Simulation summary

formula	case	method	remark	result
amorphous 3:1:2 indium-gallium-zinc oxide	O atom (of a hydroxyl; neighbours In at 2.14 Å (which has 6 O), In at 2.19 Å (6 O); H at 0.979 Å; 0.98 Å from the defect) at interstitial H (charge -1; as a hydroxyl; nearest metals Zn at 2.2 Å, In at 2.4 Å, In at 2.6 Å, In at 2.7 Å and Ga at 3.0 Å)	r2SCAN ΔSCF	a learned potential made the glass; metals trap two of the electrons, and in HSE06 such forms are almost never as stable as charge +1; without the cell's charged background, about 0.2 eV higher per unit of positive charge	O 1s core-level shift (CLS) from the mean O binding energy in the pristine film 0.51 eV
the reaction Si2H6* → 2 SiH3* on Si-terminated NiSi2(111)	-	RPBE//rev-vdW-DF2	not checked against measurements	ΔE_rxn (species adsorbed separately) -0.90 eV
lone iron atom on a free-standing one-layer 1H-WS2 membrane with one missing S atom in the top face	-	rev-vdW-DF2 on r2SCAN+rVV10 geometries	not checked against measurements	Eb(top→bottom) through the sheet, referenced to the landing site 3.78 eV; activation energy for passing through the sheet from below, starting from the landing site 1.95 eV
amorphous In-Ga-Zn oxide (In:Ga:Zn = 4:2:3)	O atom (bonded to 1 In, 1 Ga and 1 Zn at 1.84 to 2.10 Å), defect-free, quenched sample 4	LAK on r2SCAN geometries	such values missed their lab check; a learned potential made the glass	C_Q (e²qQ/h) of ¹⁷O 4.30 MHz
isolated slab with 8 metal-atom layers built from bulk P21/c ZrO2 in the (110) orientation	3 O replaced by NH on each surface per 39 Å² cell	r2SCAN on r2SCAN+rVV10 geometries	not checked against measurements; sensitive to the arrangement of H	size of the vacuum-level shift from one face to the other 0.00 eV
0.5 ML O(3-fold hollow)/Mo(110)-(2×1)	surface O atom (bonded to 3 Mo, and to Hf of the adsorbate; 0.1 Å above the adsorbate-free surface's top heavy atom; one of 2 alike) beside reacted Hf(NMe2)4 (split into C6H18HfN3 (on Mo and O) and C2H6N (on Mo)), adsorption density 0.89 nm⁻²	RPBE ΔSCF on r2SCAN+rVV10 geometries	its lab check passed, but had no case like this; other products may be lower	Fermi-referenced O 1s XPS binding energy calibrated to a single measured peak 530.76 eV
the reaction C2H4* → CH2CH* + H* on Al-terminated RuAl(100)	-	optB88-vdW//rev-vdW-DF2	not checked against measurements	ΔE_rxn (species adsorbed separately) 0.50 eV
(101)-oriented head-to-tail 90° domain wall in the Pca21 phase of Zr0.75Hf0.25O2	a twin that exchanges a and c, by the operation (c,-b,a), cations ordered with one Hf in each 12-atom cell	r2SCAN+rVV10	not checked against measurements	domain wall energy density 600.4 mJ/m²; rigid-wall hopping barrier for one step, O staying in its cation tetrahedron 64.3 mJ/m²; intrinsic coercive field for rigid wall motion at 0 K, with O atoms staying within their cation tetrahedra 6.2 MV/cm; difference in polarization between the two sides of the wall, O staying in its cation tetrahedron 74.8 μC/cm²; expansion across the domain wall 3 pm
CHCH(O)CHCHC adsorbed on W(110)	-	rev-vdW-DF2	-	net Bader charge of the adsorbate -2.59 e; adsorption-induced work function shift Δφ for a surface area of 1.14 nm² per adsorbate -0.56 eV; maximum harmonic vibrational wavenumber of the adsorbate 3013 cm⁻¹
Ga,Ta co-doped antipolar orthorhombic Pbca Hf0.5Zr0.5O2 with 6.25% Ga and 6.25% Ta on the cation sites	zero pressure, one Hf14Zr14Ga2Ta2O64 SQS	r2SCAN	not checked against measurements	short lattice constant of the pseudocubic cell 5.000 angstrom; intermediate pseudo-cubic cell parameter 5.060 angstrom; longest pseudocubic lattice parameter 5.223 angstrom
the gas-phase ion-pair formation e⁻ + TiCl2(OH) → TiCl(OH)⁺ + Cl⁻ + e⁻	-	r2SCAN-D4//ωB97X-D3(BJ)	not checked against measurements	thermochemical threshold Eth(0 K) 8.63 eV
non-crystalline Ta2O5 with 4.7 surface OH groups per square nanometer	reaction O-H* + Ru(EtCp)2 → O-Ru(EtCp)* + EtCpH (Ru(EtCp)2 = bis(ethylcyclopentadienyl)ruthenium) at a full inhibitor layer of acetic acid (bound by AcOH + OH* → C2H3O2* + H2O; 3.9 per nm²), less one molecule per cell,, supercell area 1.27 nm², p_gas = 10 Pa	transition-state theory on r2SCAN+rVV10	not checked against measurements; one patch of a glass that a learned potential made; other bonds change too; the slab has a lower form; with estimated vibrations	EA (Arrhenius) for volatile product desorption at 250 °C 1.14 eV; log10 of the pre-exponential of the product desorption step in s⁻¹ at 250 °C 19.6; log10 of the first-order rate constant for desorption of the gaseous product in s⁻¹ at 250 °C 8.7
a-Si3N4 slab terminated by NH2 (4.3 nm⁻²) and NH (4.3 nm⁻²)	HfCl4 adsorbed on a full inhibitor layer of hexafluoroacetylacetone (enol) (bound by Hhfac + NH2* → C5HO2F6* + NH3; 1.7 per nm²), less one molecule per cell,, supercell area 1.16 nm², p_gas = 10 Pa	transition-state theory on HSE06-D3(BJ)//r2SCAN+rVV10	not checked against measurements; one patch of a glass that a learned potential made; the slab has a lower form; with estimated vibrations	log10 θeq of the intact molecule at 250 °C, neglecting reactions 0.0
Al(CH3)3I* + TiI3* → Al(CH3)2I* + Ti(CH3)I3* on Al3Ti(110) (Al termination)	-	rev-vdW-DF2	this method puts whole depositions too far uphill; an adsorbate has partly split	ΔE_rxn (species adsorbed separately) -0.48 eV
gaseous Zn(iPr)⁺	singlet, cation of: isopropylzinc	ωB97X-D3(BJ)	-	Zn–C interatomic distance (central atom to ligand) 2.077 angstrom
Rh(CH3C(O)CHC(CH2)O)(acac)2 adsorbed on Rh(111)	acac: acetylacetonate	rev-vdW-DF2	-	shortest bond between an Rh atom of the adsorbate and an Rh atom of the surface 2.53 angstrom; minimum adsorbate–surface C–Rh distance 2.13 angstrom; minimum adsorbate–surface O–Rh distance 2.04 angstrom; max. C-C bond length (adsorbate) 1.52 angstrom; length of the longest Rh-O bond within the adsorbed species 2.08 angstrom; length of the longest C-O bond within the adsorbed species 1.38 angstrom